Computed values

Formula; Symmetry; Case; Theory; Remark; Result
Zr4CN3; P-3m1; (11-20) slab, slab thickness = 6.4 Å; HISS; -; electronic density of states near the Fermi level (within about 0.2 eV) 0.445 states/eV per atom
Mg2Ni3B; R-3m; point defect B_Ni (q = 0), 24-atom cell, chemical potentials of the pure elements; DFT-HSE06; doubtful: it includes the strain energy of another functional's geometry; ΔEf 0.80 eV
YPt5Pd2; Pbam; Ni substituting for Pd, 1 in 8; DFT-r2SCAN; -; "a-axis lattice constant 5.645 Å; lattice parameter b 11.50 Å; unit-cell parameter c 3.977 Å; ⟨d⟩ from the doped site to its 12 NNs 2.814 Å; change in average atomic volume -0.447 %"
CoAu3Al6; P3m1; (11-20) slab, slab thickness = 8.5 Å; DFT-HSE06; -; work function φ 4.63 eV